Simulation summary

reaction MoO2(acac)2* → MoO2(CH3C(O)CHC(CH2)O)(acac)* + H* on Mo(321) precovered with 9.0 NH per nm², 1.67 nm² cell, acac: acetylacetonate
functional: harmonic transition-state theory on optB88-vdW//rev-vdW-DF2
remark: the same calculation in rev-vdW-DF2 missed its lab check on clean surfaces' barriers; the layer rearranges into a higher form than its reference, and a lower one may exist; the search may have missed a lower arrangement of the layer; may be too fast, as any rise to the separated fragments isn't counted
base-10 logarithm of the forward reaction rate constant in s⁻¹ at 200 °C: 9.2
base-10 logarithm of the forward reaction rate constant in s⁻¹ at 300 °C: 9.9
base-10 logarithm of the forward reaction rate constant in s⁻¹ at 400 °C: 10.5
log10 of the reactive sticking probability at 300 °C, assuming no blocking by the layer: 0.0